DFT results

Ga2 S3 Se1 Zn1 (space group P1), at 600 K / DFT (r2SCAN) / phonon frequency at which cumulative κ_lat reaches 50% of the total 47 cm-1 / phonon frequency at which cumulative κ_lat reaches 90% of the total 77 cm-1
molybdenum sulfide selenide (MoSeS) (space group P-6m2) / r2SCAN+rVV10 and r2SCAN / phonon frequency ω of the mode with the highest Raman intensity 247 cm-1 / percent area of the most intense Raman band 43 / Raman efficiency dS/dΩ of the most intense line 2600 ×10⁻⁹ per cm per sr / sum of the scattering efficiencies of all Raman lines 6100 ×10⁻⁹ per cm per sr / orientationally averaged clamped-ion permittivity 12.49
half-Heusler ZrNiGe (space group F-43m) / DFT (r2SCAN) (remark: signs depend on the cell's orientation) / piezoelectric stress constant (e14) 0.49 C m⁻²
Cd1 Mg3 S4 (space group P-43m) / DFT (r2SCAN) / E_f -1.44 eV atom⁻¹